Computed values

Task: estimate the HSE06+D3 result for Si2H2S3 (P-42_1c).
Answer: volume 17.5 Å³/atom

Q: What does r2SCAN meta-GGA give for the WRu2Os (010) surface (Cmcm)?
A: The work function is 4.80 eV.

Task: estimate the r2SCAN+U+rVV10 result for NiMoO4 (P-1) (remark: the magnetic order is undecided).
Answer: net magnetic moment 0.33 μB/atom

Q: What does r2SCAN meta-GGA give for the (201) surface of Zn2Ti3O8 (P21/c)?
A: The surface energy is 0.98 J/m2.

Q: What does HSE06, on the structure from r2SCAN give for Sr4La2Bi2Mg3NiTa4O24 (P-1)?
A: The electronic permittivity is 4.25.

Q: What does r2SCAN+rVV10 give for the MgIn2 (102) surface (I4/mmm)?
A: The work function is 3.80 eV.

Task: estimate the GGA-PBEsol result for TaWB2 (C2/m).
Answer: net magnetic moment 0.00 μB/atom

Task: estimate the r2SCAN meta-GGA result for the Ba16TiOsW6O40 (010) surface (Cm).
Answer: surface energy 1.10 J/m2

Task: estimate the r2SCAN meta-GGA result for ScW2Mo (P4/nmm) (remark: the magnetic order is undecided).
Answer: largest atomic moment 0.49 μB, magnetisation 0.00 T, size of the spin polarisation at Fermi level 0.00 % and lead of parallel spins over the best other order 0.0 meV per magnetic atom

Q: What does DFT-LDA give for Mo26Sb (Im-3m)?
A: The net magnetic moment is 0.00 μB/atom.

Task: estimate the HSE06 hybrid DFT result for RbLiO (I4_1/acd).
Answer: computed least direct gap 3.74 eV, computed band gap with spin-orbit coupling 3.73 eV, density 3.61 g/cm³ and energy above competing phases -3 meV/atom

Q: What does r2SCAN meta-GGA give for the TaSiP (001) surface (P4/nmm)?
A: The work function is 5.40 eV.